{"formula": "Pd2InAl", "sg": "P4/mmm", "xc": "HSE06", "remark": "without LO-TO splitting", "highest Γ-point phonon frequency [cm⁻¹]": 277}
{"formula": "MgBe₂SeS₂", "sg": "Cc, monoclinic", "case": "uniaxial [001] strain of +1.2%", "xc": "SG4", "total energy per atom referenced to zero strain [meV per atom]": 0.720, "σ (uniaxial, tension positive) [GPa]": 1.129}
{"formula": "Ru₃As₂", "sg": "P3̄m1, trigonal", "xc": "HSE06", "remark": "without LO-TO splitting", "highest Γ-point phonon frequency [cm⁻¹]": 309}
{"formula": "ordered CsK₀.₅Rb₀.₅O₂Cl", "sg": "Cm, monoclinic", "xc": "PBEsol+D3(BJ)", "remark": "doubtful: it includes the strain energy of another functional's geometry", "heat of formation [eV atom⁻¹]": -1.36}